At the PBEsol ΔSCF on r²SCAN+rVV10 geometries level, a surface Co atom (bonded to 9 Co, and to Si of the adsorbate; 0.1 Å below the adsorbate-free surface's top heavy atom) beside reacted Si2Cl6 (split into Cl3Si2 (on Co) and 3 × Cl (on Co)) on bare Co(0001) surface (coverage 1.19 × 10¹⁴ cm⁻²) (remark: its lab check passed, but had no case like this; its calibration, in a metal, may not carry over; other products may be lower; about the mean of a spin-split line) shows a Co 2p3/2 core-level binding energy relative to EF (calibrated against one experimental peak) of 778.27 eV.